formula, system, theory, remark, result
H/Si(111), "reaction SnH4(g) + H* → SnH3* + H2(g) (exchange with a surface group; the molecule's Sn atom gives one of its own H atoms to the leaving group, and takes the surface's) at a surface Si atom, cell area 1.15 nm²", r²SCAN+rVV10, -, "ZPVE correction to ΔE‡ referenced to the adsorbed reactants -0.10 eV; zero-point energy of the transition state relative to that of the isolated reactants -0.08 eV; vibrational zero-point contribution to the adsorption energy ΔE_ads in the pre-reaction complex 0.02 eV; ΔE_ZPE of reaction, separated products minus separated reactants -0.09 eV"
amorphous SiO2 with an areal fluorine density of 4.1 atoms/nm², "etch step (*O)SiF3 + HF(g) + H2O(g) → *OH + H2O(g) + SiF4(g) (HF breaking the last Si-O back bond, with H2O as the proton's relay; once the site has reacted with 2 HF), at the Si atom initially coordinated to three F at 1.56, 1.57 and 1.57 Å and one O at 1.60 Å, breaking the 1.60 Å bond, 1.45 nm² supercell", r²SCAN+rVV10, "one patch of a glass that a learned potential made; one site of one small amorphous model; the saddle covers only part of the step; the saddle may be that of another motion; the surface is metastable, as it has a lower form", barrier ZPE correction (referenced to the adsorbed initial state) 0.01 eV; ZPE(TS) − ZPE(separated reactants) 0.20 eV
clean Ge(001) 2×1, "reaction PH2C(CH3)3(g) → PHC(CH3)3* + H* (dissociative adsorption) at neighbouring atoms of two dimers in one row (bare Ge and bare Ge), 2.56 nm² supercell", r²SCAN+rVV10, -, zero-point vibrational contribution to the activation energy out of the adsorbed precursor state -0.13 eV; ΔZPE of the transition state relative to the separated reactants -0.09 eV; change in the pre-reaction adsorption energy on including ZPE 0.04 eV; zero-point energy correction to the reaction energy from the separated reactants to the product -0.02 eV